Compound & Symmetry & Case & Method & Remark & Result \\
\hline
thoreaulite (SnTa2O6) & - & point defect Ge_Sn, 1 of 4 replaced & DFT-HSE06 & - & lattice constant a 17.17 Å; cell parameter along the b axis 4.866 Å; unit cell dimension c 5.563 Å; relative change in volume per atom -0.638 % \\
TeAsI & P21/m & sheet, 3 layers & HISS+SOC & - & calculated band-gap energy 1.4 eV \\
ZnGeSbP & I212121 & - & AM05 & doubtful: it includes the strain energy of another functional's geometry & mixing enthalpy with respect to I-42d ZnGeP2 and I-42d ZnGeSb2 64.72 meV atom⁻¹ \\
CuAg5 & Amm2 & - & DFT-r2SCAN & - & average volume per atom 16 Å3/atom \\
NbSe2IBr & P-1 & nanosheet, number of layers: 2 & rVV10 & doubtful & hole effective mass (harmonic mean over directions) 2.107 m_e \\
GaFeRuHf(110) surface & F-43m & t_film = 8.6 Å & PBEsol+DMFT & - & maximum long-time d-shell magnetic moment in the paramagnetic phase 2.054 μB; largest instantaneous d-shell moment m_inst 2.431 μB \\
AlK2F6(11-20) surface & P-3m1 & t_film = 11.2 Å & DFT-r2SCAN & - & E_vac − EF 8.6 eV \\
Hf6C3N2O & C2/m & (100) surface, 13.7 Å film & DFT-r2SCAN & - & specific surface energy 2.1 J m⁻² \\
Ba2WO5 & Pnma & Ti substituting for W, 1 in 4 & DFT-r2SCAN & - & cell spin magnetic moment 2 μB; maximum local spin moment 0.699 μB \\
FeCrSr4O6 & C2/m & - & TM & not the ground state; doubtful: it includes the strain energy of another functional's geometry & mixing enthalpy with respect to Immm Sr2FeO3 and Immm Sr2CrO3 -10.36 meV atom⁻¹ \\
CuYSi & P63/mmc & point defect Y_i^{0}, 24-atom supercell & r²SCAN+D3(BJ)-ATM & - & density of states N(E) averaged over approximately EF ± 0.4 eV 0.439 states/eV per atom \\
V2NbTaPbO11 & R3m & - & DFT-HSE06 & - & enthalpy of formation -2.5 eV atom⁻¹ \\
Si4C & Imm2 & point defect Ga_Si (site 2 of 5), 1 of 40 replaced & BEEF-vdW & - & density of states N(E) averaged over approximately EF ± 0.4 eV 0.086 states/eV per atom \\
SnCsSb & P63mc & - & DFT-PBEsol & doubtful: two programs disagree under PBEsol & electron band mass 0.73 m_e \\
In5Ag4 & C2/m & point defect Zn_In (10-fold site), 1 of 15 replaced & DFT (LDA) & - & density of states N(E) averaged over approximately EF ± 0.4 eV 0.303 states/eV per atom \\
InRu3Sc2 & Cmmm & point defect V_Sc^{0}, 24-atom supercell & DFT-r2SCAN & - & avg. 1NN radial relaxation around the defect (+ outward, − inward) -0.219 Å; greatest distance moved by any host atom 1.494 Å \\
InPt2Mg(100) surface & I4/mmm & t_film = 8.3 Å & DFT-HSE06 & - & calculated band-gap energy 0.0 eV \\
Ag3Te & Pm-3m & point defect V_Te^{0}, Ag-rich limit, 32-atom supercell & DFT-PBEsol & doubtful & E_f 1.3 eV \\
MgGd3AlS7 & P63 & neutral S vacancy (site 1 of 3), 24-atom cell & HISS & - & calculated widest band gap in the vicinity of the Fermi level 2.474 eV; calculated energy gap between occupied and unoccupied states 2.474 eV; cell spin magnetic moment 42 μB; maximum local spin moment 7.025 μB \\
BiSr3S4 & I4/mmm & point defect V_S^{0} (next to 1 Bi and 5 Sr), 32-atom supercell & DFT-HSE06 & - & density of states N(E) averaged over approximately EF ± 0.4 eV 0.219 states/eV per atom \\
Al3Ga4MgBa2 & P-4m2 & point defect V_Ba^{0}, 30-atom cell, μi = μi(pure element) & DFT-r2SCAN & - & E_f 3.5 eV \\
Zn2CoTi3 & P4/mmm & point defect Ni_Co, 1 of 4 replaced & DFT-r2SCAN & doubtful: the cells may be in different spin or electronic states, so their differences needn't come from the stated change & lattice constant a 3.048 Å; unit cell dimension c 9.578 Å; mean distance between the dopant and its 8 nearest neighbours 2.606 Å; relative change in volume per atom 2.635 % \\
HfInAgS3(010) surface & Cmcm & t_film = 22.5 Å & rMS-RPBEl & doubtful: it includes the strain energy of another functional's geometry & specific surface energy 0.3 J m⁻² \\
Au2CoLa5(010) surface & Pbam & t_film = 12.4 Å & MACE-MPA-0 (machine-learned potential) & - & specific surface energy 0.6 J m⁻² \\